PBEsol (partly with r2SCAN force constants) + T-matrix and Boltzmann transport predicts that a C$_{\mathrm{Al}}$ center in α-aluminum oxide (neutral, off-center C, 1 unpaired electron, defect concentration 1×10²⁰ cm⁻³, 300 K, RTA) (remark: the same calculation in r2SCAN missed its lab check; leaves out scattering by the defect's spin or reorientation) has a frequency at which the cumulative κ$_{L}$ reaches 50% of its total of 4.2 THz and a MFP below which phonons contribute 50% of the lattice thermal conductivity of 62 nm.